DFT results

DFT-r2SCAN run on Ti2C in Fd-3m finished: density of states within about 0.4 eV of the Fermi level = 0.503 states/eV per atom